Simulation summary

hexagonal MgSn5 (P-62m, hexagonal) (+1.5% uniaxial strain along [0001]) was studied in PET-MAD-S 1.6 (machine-learned potential) (remark: without LO-TO splitting), where its maximum zone-center phonon frequency (no LO-TO splitting) equals 146 cm^-1.